ZrO2:Y (Pca2₁, 12.5% cation-site substitution, 3.12% of O sites vacant for charge balance) (0 GPa, Zr28Y4O62 quasirandom supercell, single configuration) was studied in r2SCAN (remark: not checked against measurements; a more distorted form of the stress-free polar phase is lower), where its Hill bulk modulus, B_H equals 200 GPa and its Hill-averaged shear modulus equals 89 GPa.
Within r2SCAN+rVV10, tetragonal (P42/nmc) ZrO2 with Sc on 3.12% of the cation sites and Nb on 3.12% of the cation sites (stress-free, one quasi-random Zr30ScNbO64 cell) (remark: not checked against measurements) is found to have a Hill bulk modulus, B_H of 193 GPa and a Hill-averaged shear modulus of 73 GPa.
Hf0.5Zr0.5O2:Mn (Pca2₁, 6.25% cation-site substitution, 3.12% of O sites vacant for charge balance) (0 GPa, Hf15Zr15Mn2O62 quasirandom supercell, single configuration) was studied in r2SCAN (remark: not checked against measurements), where its Hill bulk modulus, B_H equals 201 GPa and its Hill-averaged shear modulus equals 98 GPa.
Within r2SCAN+rVV10, P42/nmc HfO2 containing 12.5 cation% Al, 6.25 cation% Si and compensating vacancies on 3.12% of O sites (0 GPa, Hf26Al4Si2O62 quasirandom supercell, single configuration) (remark: not checked against measurements; the tetragonal cell is distorted, and is tetragonal only on average) is found to have a Hill bulk modulus, B_H of 179 GPa and a Hill-averaged shear modulus of 51 GPa.
Within r2SCAN+rVV10, monoclinic P21/c ZrO2 with 6.25% cation-site Gd doping and 1.56% of O sites vacant for charge compensation (0 GPa, Zr30Gd2O63 quasirandom supercell, single configuration) (remark: not checked against measurements) is found to have a Hill bulk modulus, B_H of 179 GPa and a Hill-averaged shear modulus of 85 GPa.
ZrO2:Nd (Pca2₁, 6.25% cation-site substitution, 1.56% of O sites vacant for charge balance) (0 GPa, Zr30Nd2O63 quasirandom supercell, single configuration) was studied in LDA (remark: not checked against measurements), where its Hill bulk modulus, B_H equals 212 GPa and its Hill-averaged shear modulus equals 99 GPa.
polar orthorhombic (Pca21) Hf0.5Zr0.5O2 with Gd on 6.25% of the cation sites and Ta on 6.25% of the cation sites (stress-free, one quasi-random Hf14Zr14Gd2Ta2O64 cell) was studied in PBEsol (remark: not checked against measurements), where its Hill bulk modulus, B_H equals 209 GPa and its Hill-averaged shear modulus equals 104 GPa.
HfO2 in the monoclinic P21/c phase, Al substituting on 12.5% of cation sites and F on 6.25% of anion sites (0 GPa, Hf28Al4O60F4 quasirandom supercell, single configuration) was studied in r2SCAN+rVV10 (remark: not checked against measurements), where its Hill bulk modulus, B_H equals 214 GPa and its Hill-averaged shear modulus equals 92 GPa.
Within LDA, Hf0.5Zr0.5O2:Cd (Pca2₁, 3.12% cation-site substitution, 1.56% of O sites vacant for charge balance) (0 GPa, Zr16Hf15CdO63 quasirandom supercell, single configuration) (remark: not checked against measurements) is found to have a Hill bulk modulus, B_H of 226 GPa and a Hill-averaged shear modulus of 106 GPa.
polar orthorhombic (Pca21) Hf0.5Zr0.5O2 with La on 6.25% of the cation sites, compensating vacancies on 1.56% of the O sites and uncompensated vacancies on 3.12% of the O sites (stress-free, one quasi-random Hf15Zr15La2O61 cell) was studied in r2SCAN (remark: not checked against measurements), where its Hill bulk modulus, B_H equals 193 GPa and its Hill-averaged shear modulus equals 98 GPa.
Sn-substituted Pca2₁ HfO2, 3.12% of cation sites (0 GPa, Hf31SnO64 quasirandom supercell, single configuration) was studied in LDA (remark: not checked against measurements), where its Hill bulk modulus, B_H equals 235 GPa and its Hill-averaged shear modulus equals 120 GPa.
Within r2SCAN, Sc,Ta-codoped polar orthorhombic ZrO2 (Pca2₁) with 3.12% Sc and 3.12% Ta on the cation sites (0 GPa, Zr30ScTaO64 quasirandom supercell, single configuration) (remark: not checked against measurements) is found to have a Hill bulk modulus, B_H of 203 GPa and a Hill-averaged shear modulus of 106 GPa.
Within HSE06, polar orthorhombic (Pca21) HfO2 with Y on 12.5% of the cation sites, Si on 6.25% of the cation sites and compensating vacancies on 3.12% of the O sites (stress-free, one quasi-random Hf26Y4Si2O62 cell) (remark: not checked against measurements; the polar phase is strongly distorted) is found to have a Hill bulk modulus, B_H of 140 GPa and a Hill-averaged shear modulus of 69 GPa.
Within r2SCAN, polar orthorhombic (Pca21) ZrO2 with Sc on 3.12% of the cation sites and V on 3.12% of the cation sites (stress-free, one quasi-random Zr30ScVO64 cell) (remark: not checked against measurements) is found to have a Hill bulk modulus, B_H of 188 GPa and a Hill-averaged shear modulus of 96 GPa.
Within r2SCAN+rVV10, monoclinic P21/c ZrO2 with 12.5% cation-site B doping and 3.12% of O sites vacant for charge compensation (0 GPa, Zr28B4O62 quasirandom supercell, single configuration) (remark: not checked against measurements) is found to have a Hill bulk modulus, B_H of 179 GPa and a Hill-averaged shear modulus of 80 GPa.
Hf0.25Zr0.75O2:Sr (Pca2₁, 3.12% cation-site substitution, 1.56% of O sites vacant for charge balance) (0 GPa, Zr24Hf7SrO63 quasirandom supercell, single configuration) was studied in r2SCAN (remark: not checked against measurements), where its Hill bulk modulus, B_H equals 199 GPa and its Hill-averaged shear modulus equals 101 GPa.
Within r2SCAN, Si-substituted Pca2₁ HfO2, 3.12% of cation sites (0 GPa, Hf31SiO64 quasirandom supercell, single configuration) (remark: not checked against measurements) is found to have a Hill bulk modulus, B_H of 196 GPa and a Hill-averaged shear modulus of 104 GPa.
Zr-substituted Pca2₁ HfO2, 75% of cation sites (0 GPa, Zr24Hf8O64 quasirandom supercell, single configuration) was studied in PBEsol (remark: not checked against measurements), where its Hill bulk modulus, B_H equals 212 GPa and its Hill-averaged shear modulus equals 106 GPa.
Within PBEsol, ZrO2:Ba (Pca2₁, 6.25% cation-site substitution, 3.12% of O sites vacant for charge balance) (0 GPa, Zr30Ba2O62 quasirandom supercell, single configuration) (remark: not checked against measurements) is found to have a Hill bulk modulus, B_H of 174 GPa and a Hill-averaged shear modulus of 87 GPa.
Within r2SCAN, polar orthorhombic (Pca21) Hf0.5Zr0.5O2 with Mg on 9.38% of the cation sites and compensating vacancies on 4.69% of the O sites (stress-free, one quasi-random Zr15Hf14Mg3O61 cell) (remark: not checked against measurements) is found to have a Hill bulk modulus, B_H of 189 GPa and a Hill-averaged shear modulus of 84 GPa.
Within PBEsol, ZrO2:Gd (Pca2₁, 12.5% cation-site substitution, 3.12% of O sites vacant for charge balance) (0 GPa, Zr28Gd4O62 quasirandom supercell, single configuration) (remark: not checked against measurements; a more distorted form of the stress-free polar phase is lower) is found to have a Hill bulk modulus, B_H of 201 GPa and a Hill-averaged shear modulus of 84 GPa.
Within r2SCAN+rVV10, polar orthorhombic (Pca21) ZrO2 with Sc on 12.5% of the cation sites and compensating vacancies on 3.12% of the O sites (stress-free, one quasi-random Zr28Sc4O62 cell) (remark: not checked against measurements; the polar phase is strongly distorted) is found to have a Hill bulk modulus, B_H of 199 GPa and a Hill-averaged shear modulus of 81 GPa.
La,W-codoped polar orthorhombic ZrO2 (Pca2₁) with 6.25% La and 3.12% W on the cation sites (0 GPa, Zr29La2WO64 quasirandom supercell, single configuration) was studied in r2SCAN+rVV10 (remark: not checked against measurements), where its Hill bulk modulus, B_H equals 190 GPa and its Hill-averaged shear modulus equals 98 GPa.
Within PBEsol, polar orthorhombic (Pca2_1) ZrO2, Al on 3.12% of cation sites, Gd on 3.12% of cation sites, compensating O vacancies on 1.56% of O sites (0 GPa, Zr30AlGdO63 quasirandom supercell, single configuration) (remark: not checked against measurements) is found to have a Hill bulk modulus, B_H of 195 GPa and a Hill-averaged shear modulus of 92 GPa.